According to r2SCAN meta-GGA, CaSiSeO<sub>6</sub> (space group P312) has a cell volume per atom of 11.0 Å³ per atom.
At the GGA-PBEsol level, LiReO4 (space group I-4) shows a polycrystalline shear modulus in the Voigt-Reuss-Hill approximation of 5.51 GPa, a Young's modulus (Voigt–Reuss–Hill average) of 14.60 GPa, a single-crystal elastic constant C11 of 22.69 GPa, a single-crystal elastic constant C12 of 5.87 GPa and a single-crystal elastic constant C13 of 12.28 GPa.